crystal, space group, system, functional, result
SnPbSi, P3m1, -, GGA-PBE, electronic DOS in a window of about ±0.4 eV centered on the Fermi energy 0.445 states/eV per atom
NbMoReWS8, Pmm2, -, LDA, electronic DOS in a window of about ±0.4 eV centered on the Fermi energy 0.358 states/eV per atom
CoNiSi4, R-3m, -, GGA-PBEsol, electronic DOS in a window of about ±0.4 eV centered on the Fermi energy 0.202 states/eV per atom
Pb3Si4C3Ge4, R3m, at the lattice parameters of Sn3Si4C3Ge4, GGA-PBEsol, electronic DOS in a window of about ±0.4 eV centered on the Fermi energy 0.284 states/eV per atom
Sn4Si4C5Ge3, P3m1, under biaxial strain of -2.4% in the (0001) plane, LDA, electronic DOS in a window of about ±0.4 eV centered on the Fermi energy 0.168 states/eV per atom
Au2Ag2SnSb, Pmm2, -, r²SCAN, electronic DOS in a window of about ±0.4 eV centered on the Fermi energy 0.332 states/eV per atom
μ-Nb7Fe6, -, -, GGA-PBE, electronic DOS in a window of about ±0.4 eV centered on the Fermi energy 1.103 states/eV per atom; electron spin polarization in an energy window around E_F -13.09 %; largest atomic spin magnetic moment 1.286 Bohr magnetons
Ti3Mo3C2P4, P-3m1, -, r²SCAN, electronic DOS in a window of about ±0.4 eV centered on the Fermi energy 0.397 states/eV per atom